α-cristobalite SiO2(101) with 4.9 single silanols per nm², adsorbed product of the step O-WCl4* + H2S → O-WCl3(SH)* + HCl (earlier: WCl5 binds at O-H and loses Cl as HCl), coverage 0.61 per nm²; r2SCAN on r2SCAN+rVV10 geometries (remark: the product may have lower forms); change in vacuum level on adsorption (after minus before): -0.06 eV
(0001) surface of AlN with three fluorine atoms for every four outermost aluminum atoms, reacted GaMe3 (split into C2H6Ga (on Al and F) and CH3 (on Al)), θ = 1.00 nm⁻²; r2SCAN on r2SCAN+rVV10 geometries (remark: the slab has an unscreened polarization field; other products may be lower); change in vacuum level on adsorption (after minus before): 0.00 eV
hydroxylated monoclinic ZrO2 (-111) facet with 4.5 μ-OH groups per nm², intact adsorbed CO, θ = 0.75 nm⁻²; r2SCAN on r2SCAN+rVV10 geometries; change in vacuum level on adsorption (after minus before): -0.08 eV
hydroxylated monoclinic HfO2(-111), with 2.3 terminal OH and 2.3 bridging OH per nm², intact adsorbed SiH2(NEt2)2, coverage 0.57 per nm²; r2SCAN on r2SCAN+rVV10 geometries; change in vacuum level on adsorption (after minus before): -0.34 eV